Computed values

Formula  Symmetry  Case  Method  Remark  Result
BaIrZnGa2  P4/mmm  (001) surface, ending in BaZn over IrGa2 and, on the other side, ending in IrGa2 over BaZn  r²SCAN  -  γ$_{avg}$ 0.87 J/m2; mean surface stress (f$_{xx}$ + f$_{yy}$)/2 (tension positive) 2.0 N/m
chalcopyrite As$_{2}$GeMg  -  Mg interstitial migration, ion charge: 2, path: the easiest  r2SCAN on a learned potential's paths  -  barrier height for migration 0.53 eV
Zn2(BO3)(OH)  P21  (10-2) surface, ending in ZnO over Zn  r²SCAN  -  displacement of surface zinc atoms away from the middle of the slab -0.48 angstrom; displacement of surface oxygen atoms away from the middle of the slab -0.30 angstrom
HgZnSe2  I-42d  interstitial Hg, in the growth that favours it most  r2SCAN+rVV10 with HSE06 band edges  further charges may be stable  defect formation energy of the +2 charge state for E$_{F}$ at the valence band edge 0.43 eV; defect formation energy of the +1 charge state for E$_{F}$ at the valence band edge 1.41 eV; defect formation energy of the 0 charge state for E$_{F}$ at the valence band edge 2.41 eV
CsSbSe$_{2}$(100) surface  P2$_{1}$/c  outermost layer CsSe, subsurface Se  r2SCAN+rVV10  -  scalar surface stress ½ Tr f (positive if tensile) 0.3 N/m
ZrSiO4  I41/amd  Ca migration by the interstitial mechanism, zircon-type, charge +2  HSE06  -  migration barrier E$_{m}$ in the [0 0 1] direction 0.10 eV
Mg$_{3}$PuRh$_{4}$  P4/mmm  -  r²SCAN  -  E$_{form}$ -0.58 eV atom⁻¹
CdSe$_{2}$Zn  R3m  point defect V$_{\mathrm{Cd}}$  HSE06  further charges may be stable  transition level (0/2+) above E$_{v}$ 0.29 eV; transition level (0/2+) below E$_{c}$ 1.43 eV; acceptor level (-/0) above E$_{v}$ 0.51 eV; acceptor level (-/0) below E$_{c}$ 1.21 eV; double acceptor level (2-/-) above E$_{v}$ 0.76 eV; double acceptor level (2-/-) below E$_{c}$ 0.97 eV
GaP  F-43m  Ga-vacancy-assisted migration of Ga-site Hf, zinc-blende, charge state -2  r²SCAN  -  3D migration barrier 2.12 eV; highest saddle-point energy for solute jumps 0.43 eV
CPbZr$_{2}$ MAX phase(0001) surface  -  outermost layer Zr, subsurface C  r²SCAN  -  WF 4.49 eV
AuBaIn$_{2}$Pd(001) surface  P4/nmm  outermost layer Au, subsurface 2 In  r²SCAN  -  WF 4.65 eV
Föppl-structure Li$_{2}$O$_{2}$  -  point defect V$_{\mathrm{Li}}$, site 2c at 1/3 2/3 0.25  HSE06  -  acceptor level (-/0) above E$_{v}$ 0.83 eV; acceptor level (-/0) below E$_{c}$ 3.61 eV
YBi(PO4)2  I-4m2  Pb on Bi's site  HSE06  -  donor level (0/+) above E$_{v}$ 1.26 eV; donor level (0/+) below E$_{c}$ 4.99 eV; acceptor level (-/0) above E$_{v}$ 1.35 eV; acceptor level (-/0) below E$_{c}$ 4.89 eV
Al$_{6}$AuGaLa$_{2}$(001) surface  P4mm  outermost layer a half-occupied layer of La, subsurface Ga  r²SCAN  -  WF 2.82 eV
HMgN  P6/m  point defect Mg$_{\mathrm{i}}$  r2SCAN with HSE06 band edges  -  number of unpaired electrons (q = +2) 0.00; number of unpaired electrons (q = +1) 1; number of unpaired electrons (q = 0) 0.00
BiO$_{4}$Zr(010) surface  P-1  outermost layer a half-occupied layer of O, subsurface a half-occupied layer of O and Bi, from the bulk band edges  HSE06  -  IP 6.27 eV